Computed values

r2SCAN+rVV10 run on uncovered (0001) face of ruthenium, band of the Ta-N stretch of N bonded to two C and Ta (2 modes per cell) at the reacting site after the step Ta(NMe2)5 → Ta(NMe2)4* + NMe2*, cell area 1.0 nm² (remark: the product may have lower forms) finished: average bond length for the stretching mode = 2.083 angstrom, Cartesian interatomic force constant along the bond = 11.1 eV/Å², relative weight of the specified vibration in the band = 25 %
RPBE on rescaled rev-vdW-DF2 geometries run on O in a subsurface interstitial site of TiN(100), 5.6 O/nm² adlayer (4 per cell), weakest-bound atom placed in its most stable position 2.15 to 4.3 Å beneath the surface, all others adsorbed (remark: the same calculation in rev-vdW-DF2 missed its lab check on pure metals; metastable, as a structure with a displaced host atom lies over 1 eV lower; reference state: metastable, as a structure with a displaced host atom lies lower) finished: E_rel with respect to O_ads = 3.53 eV
r2SCAN ΔSCF on r2SCAN+rVV10 geometries run on (101) face of alpha-cristobalite SiO2 carrying 4.9 hydroxyls per square nanometre as single silanols, C atom (in C10H10LaO3; bonded to H, 2 C and La; C-C 1.41 to 1.42 Å, C-La 2.83 Å; one of 5 alike) of the adsorbed product of the step O-La(C5H5)2* + O3 → O-La(C5H5)(C5H5O3)* (earlier: LaCp3 binds at O-H and loses Cp as CpH), surface concentration Γ = 0.61 nm⁻² (remark: its lab check passed, but had no case like this; the product may have lower forms) finished: C 1s binding energy (referenced to the vacuum level of the adsorbate-free surface, calibrated to one measured line) = 289.25 eV
RPBE//rev-vdW-DF2 run on surface reaction SiClN(CH3)2(a) → SiN(CH3)2(a) + Cl(a) on the Si termination of HfSi(210) (unit cell axes b < c < a) (remark: not checked against measurements) finished: reaction energy E_rxn, non-interacting separate adsorbates = -0.26 eV
DFT (r2SCAN) run on (V_O + H) complex near the interface of a HfO2/SiO2 stack on a Si(001) substrate (model 2), distance from interface 1 0.0 Å, within Si, upper (001) face adjoining SiO2 (remark: one site in one model; not checked against measurements) finished: defect passivation energy with chemical potentials set by H2 molecules (Fermi energy at Si midgap, negative if exothermic) = 0.53 eV
one-shot HSE06 on r2SCAN+rVV10 orbitals and geometries run on freestanding (010)-oriented HfO2 thin film 6 cation layers thick, cut from the ferroelectric orthorhombic Pca2_1 phase, bulk P along [001], H2O surface density of 1 per 26 Å² on each of the two faces (remark: the same calculation in r2SCAN+rVV10 missed its lab check; the bare film is only metastable) finished: E_ads per H2O on the clean slab (negative if exothermic) = -1.829 eV
PBEsol on r2SCAN geometries run on Pd_i in amorphous Ta50N32O18, relaxed from the largest voids, site-averaged (remark: the same calculation in r2SCAN missed its lab check; a learned potential made the glass; the glass settled further at some sites; other atoms move most in some hops; single hops understate the barrier to diffusion) finished: lowest single-hop migration barrier = 1.32 eV, dissolution energy at the saddle point of the lowest-barrier hop, relative to bulk Pd = 2.19 eV
PW6B95-D3(BJ)//ωB97X-D3(BJ) run on protolytic elimination of HCl from MoO(CH3O)Cl3 + CH3OH to form MoO(CH3O)2Cl2 in the gas phase (remark: the same calculation in ωB97M-V missed its lab check on transition metals' reaction enthalpies) finished: enthalpy change of the reaction at 298 K = -25.5 kJ mol⁻¹
B2GP-PLYP-D3(BJ)//ωB97X-D3(BJ) run on the gas-phase dissociative ionization e⁻ + CoEt(CO)4 → CoEt(CO)3⁺ + CO + 2 e⁻ (remark: not checked against measurements; the double hybrid and the other functionals disagree; spin-contaminated) finished: thermochemical threshold E_th(0 K) = 9.75 eV
DFT (r2SCAN) run on hexagonal La2O3 (space group P-3m1), F on O's site next to Hf on La's site, in its lowest form at each charge (remark: not checked against measurements) finished: relaxation volume at charge +2, Fermi level at the top of the valence band = -5.8 Å³, relaxation volume (charge state +2, electron reservoir at the CBM) = -5.2 Å³, change in formation energy per unit tensile biaxial strain in the (001) plane for charge state +2 with the Fermi level at the valence band maximum = 124 meV/%, strain sensitivity of the defect formation energy under [100] uniaxial tensile stress, signed minimum over orientations (q = +2, Fermi level at VBM) = 6 meV/%, strain coefficient of the formation energy (tension positive) for uniaxial loading along [100] with free lateral relaxation, most positive over orientations, charge +2, Fermi level at E_V = 60 meV/%
DFT-PBEsol run on H/Si0.5Ge0.5(100)-(2×1) with two H per dimer (one on each atom), band of the bend of GeH bonded to two Ge and Si (mixed with the bend of GeH bonded to Ge and two Si; 2 modes per cell), cell area 1.2 nm² (remark: not checked against measurements; one random arrangement of the alloy) finished: integrated IR absorption intensity per cell, polarised along the surface normal = 0.4 km/mol
DFT (r2SCAN) run on ZnO (space group P6_3mc, hexagonal), B4 structure, tensile axis ∥ [10-11], uniaxial stress state finished: effective elastic modulus of the slowest sound wave at tensile strain ε = 18.8% = 5.9 GPa
hybrid DFT (HSE06) run on CH-substituted 1T-PtS2 single layer, CH on the S sublattice, free-standing (remark: such values missed their lab check) finished: transition level ε(1+/0) measured from the VBM = 0.17 eV, transition level ε(1+/0) measured down from the CBM = 2.52 eV, ε(+1/0) vs. vacuum = -6.85 eV, transition level ε(0/1-) measured from the VBM = 1.07 eV, transition level ε(0/1-) measured down from the CBM = 1.62 eV, ε(0/-1) vs. vacuum = -5.95 eV
TASK on r2SCAN geometries run on ZnO (P63mc) with Bi on 2.78% of the Zn sites (1.2×10²¹ cm⁻³), periodic array of neutral dopants, at the undoped r2SCAN lattice, no spin-orbit coupling (remark: not checked against measurements) finished: Fermi level position above the CBM (pristine host, same electron density, compensating jellium) = 1.150 eV
r2SCAN+rVV10 run on amorphous HfAl2O5, reaction Al-O + H2 → Al-H + H-O of one molecule with one Al-O bond, at one 1.82 Å bond picked as typical, with the attacked Al bonded to 5 O, and the leaving O to 3 Al at angles of 98° and 132° to the bond (remark: this method missed its lab check on reaction energies; a learned potential made the glass; other bonds change too; the search is unsure in glasses with a metal; the attacked bond doesn't fully break) finished: reaction energy ΔE referenced to the isolated molecule and the bare glass, negative if favorable = 1.52 eV
r2SCAN+rVV10//rev-vdW-DF2 run on the reaction Ir(MeCp)(cod)* → Ir(cod)* + (MeCp)* on Ir(211) precovered with 7.7 NH per nm², 1.82 nm² cell, cod: 1,5-cyclooctadiene (remark: the same calculation in rev-vdW-DF2 missed its lab check on clean surfaces' barriers; any barrier to entering the layer is left out) finished: E_TS relative to the gas-phase reactant = -0.97 eV
r2SCAN+rVV10//rev-vdW-DF2 run on bond scission step c-[C(CH3)CH2CH2CH2CH2]* → c-[C(CH3)CH2CH2CH2CH]* + H* on the Sc/Si termination of ScSi(010) (lattice constants c < a < b) (remark: not checked against measurements) finished: reaction energy E_rxn, non-interacting separate adsorbates = 0.26 eV
RPBE//rev-vdW-DF2 run on SiHCl2 on Co/Si-terminated CoSi(100) at an EtCp precoverage of 1.9 per nm², surface cell area 1.56 nm² (remark: the same calculation in rev-vdW-DF2 missed its lab check on clean surfaces) finished: E_form (ref. HCl(g), SiH4(g), H2(g)) = -1.91 eV
LAK ΔSCF on r2SCAN geometries run on amorphous 1:3:2 indium-gallium-zinc oxide, Ga atom (neighbours O at 1.78, 1.83, 1.84 and 1.96 Å; nearest metal Ga at 2.79 Å; 3.25 Å from the defect) at an O vacancy (charge +2; the missing O was bonded to 3 Ga; nearest metals Ga at 1.9 Å, Ga at 2.1 Å, Ga at 2.4 Å, Ga at 3.3 Å and Ga at 3.3 Å) (remark: not checked against measurements; a learned potential made the glass; includes a lasting rearrangement of the glass; without the cell's charged background, about 0.2 eV higher per unit of positive charge) finished: ΔE_B(Ga 2p) with respect to the pristine-film Ga average = 0.59 eV
rev-vdW-DF2//r2SCAN+rVV10 run on bare anatase TiO2 (101) slab, reaction Ti* + Hacnac(g) → Ti(acnac)* + H* (on O) (acnac = 4-iminopent-2-en-2-olate) at a top Ti atom (originally bonded to 5 O), 1.55 nm² surface cell (remark: not checked against measurements; a state may be metastable) finished: reaction energy of the ligand's uptake = -1.12 eV
DFT (r2SCAN) run on Cr at the coincidence interface of Ru(0001) with Ti-terminated TiN(111), one solute atom per 1.01 nm², matched at 16:13 surface cells, rotated by 13.9°, TiN strained by 0.3% and 0.3% (remark: this method missed its lab check; an idealized interface, with no sites tried inside the TiN; the conductor would break within itself first) finished: change in ideal work of separation per segregant atom, Rice-Wang thermodynamic model, segregant on the Ru fracture surface (negative if embrittling) = -0.33 eV, ΔW_sep (solute on the Ru fracture surface) = -0.05 J/m²
DFT-PBEsol run on polar orthorhombic (Pca21) HfO2 with In on 6.25% of the cation sites and compensating vacancies on 1.56% of the O sites, clamped to the polar phase's (001) plane at -2% biaxial strain, in its own lowest orientation, one quasi-random Hf30In2O63 cell (remark: not checked against measurements) finished: energy difference from the polar Pca2_1 film, E − E_film(Pca2_1) = -24.4 meV per formula unit
DFT (r2SCAN) run on CoSi2 (space group Fm-3m, cubic), Nb interstitial migration finished: QTAIM charge of Nb in the ground-state configuration = 1.01 e, magnetic moment of Nb in the lowest-energy state = 0 Bohr magnetons, relaxation volume Ω_rel of the lowest-energy state = 17.4 Å³, shortest Nb–Si interatomic distance in the most stable configuration = 2.51 angstrom, shortest Nb–Co interatomic distance in the most stable configuration = 2.64 angstrom
optB88-vdW on rev-vdW-DF2 geometries run on bare Pt(111), ordered monolayer of the amine C4H11N (R-NH2 → RNH2*, R = butyl), 5 molecules per nm², 1 per cell (remark: not checked against measurements) finished: grafting energy per molecule from the vapour onto the ungrafted surface (favourable when negative) = -1.34 eV